Calculated properties

LDA predicts that Te_S (site 1 of 3) in CuY₃SiS₇ in P6₃, No. 173 (substituted fraction x = 1/28) (remark: doubtful: it includes the strain energy of another functional's geometry) has a substitutional energy of 2.00 eV.
GGA-PBEsol gives BiSeI in Pnma, No. 62 (remark: doubtful) a hole effective mass (harmonic mean over directions) of 0.825 m₀.
HSE06 gives HgAg₂SiOSe₃ in Cm, No. 8 an average distance from Se to its 4 nearest neighbors of 2.572 angstrom.
PET-OMat-S (machine-learned potential) gives Si_Al (next to 1 Ni and 7 Ru) in Al₇NiRu₆ in R3̄, No. 148 (substituted fraction x = 1/14) a substitutional energy of -0.45 eV.
r²SCAN predicts that neutral V_Fe (next to 2 Co and 6 Fe) in CoFe₈ in I4/mmm, No. 139 (27 atoms/cell) has an average displacement of first-nearest-neighbor atoms away from the defect site of -0.090 angstrom and a maximum host-atom displacement of 0.115 angstrom.
r2SCAN+D3(BJ) predicts that Zr₂Hf₂S₅Se₃ in Pm, No. 6 has a unit cell dimension a of 6.393 angstrom, a unit cell dimension b of 3.695 angstrom and a c of 11.99 angstrom.
r2SCAN+rVV10 gives neutral Niᵢ in In₄NiPd in Fmmm, No. 69 (24-atom cell, μ_i = μ_i(pure element)) (remark: doubtful: it includes the strain energy of another functional's geometry) a formation energy E_f of 0.15 eV.
r²SCAN predicts that Sc₅Si₃ in P6₃/mcm, No. 193 has a N(E) within ~0.4 eV of E_F of 0.600 states/eV per atom.